ordered In<sub>0.2</sub>Ga<sub>0.8</sub>As (#160)
functional: MACE-MPA-0 (machine-learned potential)
E<sub>f</sub>: -0.31 eV per atom

Cd<sub>3</sub>SSe<sub>2</sub> (#71)
functional: TPSS
remark: doubtful: it includes the strain energy of another functional's geometry
E<sub>f</sub>: -0.52 eV per atom

Zn2SSe (P3m1)
functional: PET-OMAD-S (machine-learned potential)
E<sub>f</sub>: -0.74 eV per atom

ordered InP<sub>0.5</sub>As<sub>0.5</sub> (#156)
functional: MACE-MPA-0 (machine-learned potential)
E<sub>f</sub>: -0.24 eV per atom

Nb<sub>5</sub>C<sub>6</sub> (#193)
functional: DFT (PBEsol)
E<sub>f</sub>: -0.13 eV per atom

ordered GaP<sub>0.8</sub>Sb<sub>0.2</sub> (#119)
functional: DFT (r2SCAN)
remark: doubtful: it includes the strain energy of another functional's geometry
E<sub>f</sub>: -0.41 eV per atom

Ba<sub>2</sub>TiSnO<sub>6</sub> (#123)
functional: DFT (PBE)
remark: doubtful: it includes the strain energy of another functional's geometry
E<sub>f</sub>: -2.56 eV per atom

In<sub>3</sub>AlP<sub>3</sub>Sb (#38)
functional: DFT (PBE)
E<sub>f</sub>: -0.24 eV per atom

Ta<sub>2</sub>N (#141)
functional: DFT (PBEsol)
E<sub>f</sub>: -0.99 eV per atom
expt.: Ta2N (phase not stated): formation enthalpy -65 kcal/mol (298 K)

Ag2PdSiO4 (I-4m2)
functional: AM05
E<sub>f</sub>: -0.70 eV per atom

Ge2CTe6 (C222)
functional: MACE-MPA-0 (machine-learned potential)
E<sub>f</sub>: 0.45 eV per atom

Ba<sub>3</sub>Pb<sub>3</sub>V<sub>4</sub>S<sub>16</sub> (#12)
functional: DFT (PBE)
remark: doubtful: it includes the strain energy of another functional's geometry
E<sub>f</sub>: -0.97 eV per atom

RuCo<sub>7</sub> (#123)
functional: DFT (PBEsol)
E<sub>f</sub>: 0.10 eV per atom

VRuO3 (R3c)
functional: WC
remark: doubtful: it includes the strain energy of another functional's geometry
E<sub>f</sub>: -1.77 eV per atom

1T-SnSSe
functional: optB88-vdW
E<sub>f</sub>: -0.44 eV per atom

CeCrAsS (#129)
functional: DFT (PBEsol)
E<sub>f</sub>: -0.96 eV per atom